r2SCAN predicts that an H that isn't a hydroxyl's at an O vacancy holding one H (charge 0; with one electron trapped on metals) in am-Ga₂O₃ (remark: not checked against measurements; a learned potential made the glass; such forms are almost never the stable ones; some sites may ionize in a larger cell) has an isotropic ¹H hyperfine coupling (mean over the 3 sites where it's bonded to 3 Ga) of 95 MHz.
r2SCAN predicts that an H atom (neighbours Ga at 1.92 Å (which has 4 O); nearest O at 2.11 and 2.18 Å) with the most spin in its sphere at interstitial H (charge 0; as H on metal; nearest metals Ga at 1.9 Å, Ga at 2.5 Å, In at 2.7 Å, Ga at 2.7 Å and In at 2.7 Å) in indium gallium oxide (amorphous, 1 In per 1 Ga) (remark: a learned potential made the glass; this form is never the stable one in HSE06) has an isotropic part of the ¹H hyperfine tensor of 1139 MHz, a smallest-magnitude principal value of the ¹H hyperfine tensor of 1134 MHz, a ¹H hyperfine interaction along the principal axis of second-strongest coupling of 1139 MHz and a strongest principal hyperfine coupling to the hydrogen-1 nucleus of 1145 MHz.
HSE06 on r²SCAN geometries gives an H atom (neighbours Zn at 1.79 Å (which has 4 O), Zn at 1.90 Å (3 O), Zn at 2.21 Å (4 O); nearest O at 2.42 and 2.47 Å) with the most spin in its sphere at interstitial H (charge 0; as H on metal; nearest metals Zn at 1.8 Å, Zn at 1.9 Å, Zn at 2.2 Å, Zn at 2.6 Å and Zn at 2.8 Å) in gallium zinc oxide (amorphous, 1 Ga per 1 Zn) (remark: a learned potential made the glass; the structure isn't a minimum in HSE06; this form is never the stable one in HSE06) an isotropic part of the ¹H hyperfine tensor of 858 MHz, a smallest-magnitude principal value of the ¹H hyperfine tensor of 855 MHz, a ¹H hyperfine interaction along the principal axis of second-strongest coupling of 857 MHz and a strongest principal hyperfine coupling to the hydrogen-1 nucleus of 861 MHz.
LAK on r²SCAN geometries predicts that an H atom (neighbours Zn at 1.70 Å (which has 4 O), In at 1.82 Å (4 O); nearest O at 2.44 and 2.82 Å) at an O vacancy holding one H (charge 0; as H on metal; the missing O was bonded to 2 In, 1 Ga and 1 Zn; nearest metals In at 1.6 Å, Ga at 2.3 Å, Zn at 2.3 Å, In at 2.4 Å and Ga at 3.4 Å) in non-crystalline InGaZnO₄ formed by cooling at 3 kelvin per picosecond (remark: not checked against measurements; a learned potential made the glass; it may ionize in a larger cell; this form is never the stable one in HSE06) has an isotropic part of the ¹H hyperfine tensor of 106 MHz, a smallest-magnitude principal value of the ¹H hyperfine tensor of 101 MHz, a ¹H hyperfine interaction along the principal axis of second-strongest coupling of 102 MHz and a strongest principal hyperfine coupling to the hydrogen-1 nucleus of 115 MHz.
r2SCAN predicts that an H atom (neighbours Zn at 1.76 Å (which has 4 O), Zn at 1.88 Å (5 O); nearest O at 2.26 and 2.57 Å) at interstitial H (charge 0; as H on metal; nearest metals Zn at 1.8 Å, Zn at 1.9 Å, Zn at 2.9 Å, Zn at 2.9 Å and Ga at 3.2 Å) in amorphous In-Ga-Zn-O (In:Ga:Zn = 1:1:4) (remark: a learned potential made the glass; this form is never the stable one in HSE06) has an isotropic part of the ¹H hyperfine tensor of 808 MHz, a smallest-magnitude principal value of the ¹H hyperfine tensor of 806 MHz, a ¹H hyperfine interaction along the principal axis of second-strongest coupling of 808 MHz and a strongest principal hyperfine coupling to the hydrogen-1 nucleus of 809 MHz.
LAK on r²SCAN geometries gives an H atom (nearest O at 0.972 and 2.65 Å; its O has Zn at 2.05 Å (which has 4 O), In at 2.30 Å (5 O), In at 2.33 Å (5 O)) at an O vacancy holding two H (charge +1; as one H on metal and a hydroxyl; the missing O was bonded to 2 In and 1 Ga; nearest metals Ga at 1.9 Å, In at 2.4 Å, In at 2.5 Å, Zn at 3.2 Å and Zn at 3.7 Å) in amorphous In-Ga-Zn-O (In:Ga:Zn = 5:1:6) (remark: not checked against measurements; a learned potential made the glass; this form is never the stable one in HSE06) an isotropic part of the ¹H hyperfine tensor of -21.4 MHz, a smallest-magnitude principal value of the ¹H hyperfine tensor of 6.6 MHz, a ¹H hyperfine interaction along the principal axis of second-strongest coupling of -32.1 MHz and a strongest principal hyperfine coupling to the hydrogen-1 nucleus of -38.8 MHz.
HSE06 on r²SCAN geometries predicts that an H atom (neighbours In at 2.19 Å (which has 5 O); nearest O at 2.55 and 2.68 Å; H at 0.787 Å) at an O vacancy holding two H (charge +1; as H2; the missing O was bonded to 2 In and 2 Zn; nearest metals In at 2.1 Å, Zn at 2.3 Å, In at 2.6 Å, Zn at 3.0 Å and Ga at 3.4 Å) in amorphous In-Ga-Zn oxide (In:Ga:Zn = 1:1:2) (remark: not checked against measurements; a learned potential made the glass; it may ionize in a larger cell; this form is never the stable one in HSE06) has an isotropic part of the ¹H hyperfine tensor of -22.1 MHz, a smallest-magnitude principal value of the ¹H hyperfine tensor of 4.0 MHz, a ¹H hyperfine interaction along the principal axis of second-strongest coupling of -34.5 MHz and a strongest principal hyperfine coupling to the hydrogen-1 nucleus of -35.9 MHz.
LAK on r²SCAN geometries gives an H that isn't a hydroxyl's at an O vacancy holding one H (charge 0; with one electron trapped on metals) in gallium zinc oxide (amorphous, 5 Ga per 1 Zn) (remark: not checked against measurements; a learned potential made the glass; such forms are almost never the stable ones; some sites may ionize in a larger cell; some sites aren't minima in HSE06) a mean ¹H A_iso over 21 sites of 88 MHz, a lowest ¹H A_iso among 21 sites of -2 MHz, a highest ¹H isotropic hyperfine coupling A_iso among 21 sites of 254 MHz, a SD (1σ) of ¹H a_iso over 21 sites of 75 MHz, an isotropic ¹H hyperfine coupling (mean over the 3 sites where it's bonded to 1 Ga) of 40 MHz and an isotropic ¹H hyperfine coupling (mean over the 13 sites where it's bonded to 2 Ga) of 98 MHz.
r2SCAN gives an H that isn't a hydroxyl's at an O vacancy holding one H (charge 0; with one electron trapped on metals) in indium zinc oxide (amorphous, 2 In per 1 Zn) (remark: not checked against measurements; a learned potential made the glass; such forms are almost never the stable ones; most sites may ionize in a larger cell; some sites aren't minima in HSE06) a mean ¹H A_iso over 4 sites of 81 MHz, a lowest ¹H A_iso among 4 sites of 31 MHz, a highest ¹H isotropic hyperfine coupling A_iso among 4 sites of 190 MHz and a SD (1σ) of ¹H a_iso over 4 sites of 73 MHz.
HSE06 on r²SCAN geometries gives an H atom (neighbours Zn at 1.73 Å (which has 4 O), Zn at 1.80 Å (4 O); nearest O at 2.47 and 2.67 Å) at interstitial H (charge 0; as H on metal; nearest metals Zn at 1.7 Å, Zn at 1.8 Å, Zn at 3.0 Å, Zn at 3.2 Å and Zn at 3.3 Å) in amorphous Ga-Zn oxide (Ga:Zn = 1:5) (remark: a learned potential made the glass; this form is never the stable one in HSE06) an isotropic part of the ¹H hyperfine tensor of 736 MHz, a smallest-magnitude principal value of the ¹H hyperfine tensor of 735 MHz, a ¹H hyperfine interaction along the principal axis of second-strongest coupling of 736 MHz and a strongest principal hyperfine coupling to the hydrogen-1 nucleus of 738 MHz.
r2SCAN gives an H atom (neighbours Zn at 1.69 Å (which has 4 O), In at 2.20 Å (5 O); nearest O at 2.42 and 2.42 Å) with the most spin in its sphere at interstitial H (charge 0; as H on metal; nearest metals Zn at 1.7 Å, In at 2.2 Å, Zn at 2.6 Å, Ga at 3.0 Å and Ga at 3.2 Å) in amorphous In-Ga-Zn-O (In:Ga:Zn = 5:1:3) (remark: a learned potential made the glass; the structure isn't a minimum in HSE06; this form is never the stable one in HSE06) an isotropic part of the ¹H hyperfine tensor of 862 MHz, a smallest-magnitude principal value of the ¹H hyperfine tensor of 859 MHz, a ¹H hyperfine interaction along the principal axis of second-strongest coupling of 861 MHz and a strongest principal hyperfine coupling to the hydrogen-1 nucleus of 866 MHz.
r2SCAN predicts that an H atom (neighbours Ga at 1.61 Å (which has 4 O), Zn at 1.81 Å (4 O); nearest O at 2.32 and 2.48 Å) at an O vacancy holding one H (charge 0; as H on metal; the missing O was bonded to 1 Ga and 3 Zn; nearest metals Zn at 1.5 Å, Ga at 2.1 Å, Zn at 2.6 Å, Zn at 3.1 Å and Ga at 3.2 Å) in amorphous In-Ga-Zn-O (In:Ga:Zn = 1:3:6) (remark: not checked against measurements; a learned potential made the glass; this form is never the stable one in HSE06) has an isotropic part of the ¹H hyperfine tensor of 9.3 MHz, a smallest-magnitude principal value of the ¹H hyperfine tensor of 8.0 MHz, a ¹H hyperfine interaction along the principal axis of second-strongest coupling of 8.5 MHz and a strongest principal hyperfine coupling to the hydrogen-1 nucleus of 11.4 MHz.
HSE06 on r²SCAN geometries gives an H atom (neighbours Ga at 1.57 Å (which has 3 O); nearest O at 2.66 and 2.73 Å) at an O vacancy holding one H (charge 0; as H on metal; the missing O was bonded to 1 In and 2 Ga; nearest metals Ga at 1.9 Å, In at 2.1 Å, Ga at 2.1 Å, Ga at 3.1 Å and Ga at 3.6 Å) in indium gallium oxide (amorphous, 1 In per 5 Ga) (remark: not checked against measurements; a learned potential made the glass; this form is never the stable one in HSE06) an isotropic part of the ¹H hyperfine tensor of 61.4 MHz, a smallest-magnitude principal value of the ¹H hyperfine tensor of 55.0 MHz, a ¹H hyperfine interaction along the principal axis of second-strongest coupling of 56.7 MHz and a strongest principal hyperfine coupling to the hydrogen-1 nucleus of 72.5 MHz.
LAK on r²SCAN geometries predicts that an H atom (neighbours Zn at 1.60 Å (which has 3 O), Ga at 1.95 Å (4 O); nearest O at 2.46 and 2.52 Å) at an O vacancy holding one H (charge 0; as H on metal; the missing O was bonded to 2 Ga and 1 Zn; nearest metals Ga at 1.9 Å, Zn at 1.9 Å, Ga at 2.5 Å, Ga at 3.2 Å and In at 3.4 Å) in amorphous In-Ga-Zn-O (In:Ga:Zn = 1:3:2) (remark: not checked against measurements; a learned potential made the glass; this form is never the stable one in HSE06) has an isotropic part of the ¹H hyperfine tensor of 9 MHz, a smallest-magnitude principal value of the ¹H hyperfine tensor of 7.7 MHz, a ¹H hyperfine interaction along the principal axis of second-strongest coupling of 8.2 MHz and a strongest principal hyperfine coupling to the hydrogen-1 nucleus of 10.9 MHz.
r2SCAN predicts that an H that isn't a hydroxyl's at interstitial H (charge 0; with a neutral H atom or a hole on O) in amorphous In-Ga-Zn-O (In:Ga:Zn = 2:1:3) (remark: a learned potential made the glass; such forms are almost never the stable ones; most sites ionize in HSE06) has a mean ¹H A_iso over 4 sites of 617 MHz, a lowest ¹H A_iso among 4 sites of 413 MHz, a highest ¹H isotropic hyperfine coupling A_iso among 4 sites of 929 MHz and a SD (1σ) of ¹H a_iso over 4 sites of 243 MHz.
r2SCAN predicts that an H atom (neighbours In at 2.03 Å (which has 5 O), In at 2.12 Å (5 O); nearest O at 2.20 and 2.54 Å) with the most spin in its sphere at interstitial H (charge 0; as H on metal; nearest metals In at 2.0 Å, In at 2.1 Å, Zn at 3.1 Å, In at 3.2 Å and In at 3.5 Å) in indium zinc oxide (amorphous, 5 In per 1 Zn) (remark: a learned potential made the glass; the structure isn't a minimum in HSE06; this form is never the stable one in HSE06) has an isotropic part of the ¹H hyperfine tensor of 840 MHz, a smallest-magnitude principal value of the ¹H hyperfine tensor of 838 MHz, a ¹H hyperfine interaction along the principal axis of second-strongest coupling of 840 MHz and a strongest principal hyperfine coupling to the hydrogen-1 nucleus of 842 MHz.
HSE06 on r²SCAN geometries gives an H atom (neighbours Zn at 1.84 Å (which has 4 O), In at 2.31 Å (5 O); nearest O at 2.17 and 2.40 Å) with the most spin in its sphere at interstitial H (charge 0; as H on metal; nearest metals Zn at 1.8 Å, In at 2.3 Å, In at 2.8 Å, Zn at 3.0 Å and Ga at 3.1 Å) in amorphous In-Ga-Zn-O (In:Ga:Zn = 3:1:2) (remark: a learned potential made the glass; the structure isn't a minimum in HSE06; this form is never the stable one in HSE06) an isotropic part of the ¹H hyperfine tensor of 1072 MHz, a smallest-magnitude principal value of the ¹H hyperfine tensor of 1068 MHz, a ¹H hyperfine interaction along the principal axis of second-strongest coupling of 1072 MHz and a strongest principal hyperfine coupling to the hydrogen-1 nucleus of 1077 MHz.
HSE06 on r²SCAN geometries gives an H atom (neighbours Zn at 1.62 Å (which has 3 O), Zn at 1.64 Å (3 O); nearest O at 2.60 and 2.81 Å) at an O vacancy holding one H (charge 0; as H on metal; the missing O was bonded to 3 Zn; nearest metals Zn at 1.6 Å, Zn at 1.7 Å, Zn at 2.8 Å, Zn at 3.1 Å and In at 3.2 Å) in amorphous In-Zn oxide (In:Zn = 1:2) (remark: not checked against measurements; a learned potential made the glass; this form is never the stable one in HSE06) an isotropic part of the ¹H hyperfine tensor of 7.3 MHz, a smallest-magnitude principal value of the ¹H hyperfine tensor of 5.6 MHz, a ¹H hyperfine interaction along the principal axis of second-strongest coupling of 5.8 MHz and a strongest principal hyperfine coupling to the hydrogen-1 nucleus of 10.5 MHz.
HSE06 on r²SCAN geometries predicts that an H atom (neighbours Zn at 1.89 Å (which has 5 O), Zn at 2.18 Å (4 O); nearest O at 2.19 and 2.48 Å) with the most spin in its sphere at interstitial H (charge 0; as H on metal; nearest metals Zn at 1.9 Å, Zn at 2.2 Å, Zn at 2.7 Å, Zn at 2.7 Å and Zn at 2.9 Å) in indium zinc oxide (amorphous, 1 In per 3 Zn) (remark: a learned potential made the glass; this form is never the stable one in HSE06) has an isotropic part of the ¹H hyperfine tensor of 1116 MHz, a smallest-magnitude principal value of the ¹H hyperfine tensor of 1111 MHz, a ¹H hyperfine interaction along the principal axis of second-strongest coupling of 1117 MHz and a strongest principal hyperfine coupling to the hydrogen-1 nucleus of 1120 MHz.